{"formula": "near-interface Ga dangling bond (N3 backbonds) + OH, Si3N4 on polar Al0.25Ga0.75N", "case": "0.6 Å deep in Al0.25Ga0.75N, measured from interface 1, its cation face (0001) adjoining Si3N4", "xc": "r2SCAN", "remark": "one site in one model; the site was built around H, so may be tight; a lower structure may be missing; the passivant also bonds to other atoms; its depth differs with its charge; not checked against measurements", "OH-radical binding energy (bound if >0), q = 0 before and after binding [eV]": 5.51, "binding energy (positive if bound) relative to a free OH radical, Fermi level at mid-gap of Al0.25Ga0.75N [eV]": 4.77}
{"formula": "C dangling bond with three Si back-bonds and added OH near the SiO2 interface on the polar faces of 4H-SiC", "case": "0.9 Å into the 4H-SiC from its (000-1) carbon-face interface with SiO2 (interface 2)", "xc": "r2SCAN", "remark": "one site in one model; the site was built around H, so may be tight; a lower structure may be missing; its depth differs with its charge; not checked against measurements", "OH-radical binding energy (bound if >0), q = 0 before and after binding [eV]": 2.63, "binding energy (positive if bound) relative to a free OH radical (Fermi level at the VBM of 4H-SiC) [eV]": 2.63, "binding energy (positive if bound) relative to a free OH radical (Fermi level at mid-gap of 4H-SiC) [eV]": 2.63, "binding energy (positive if bound) relative to a free OH radical (Fermi level at the CBM of 4H-SiC) [eV]": 1.51}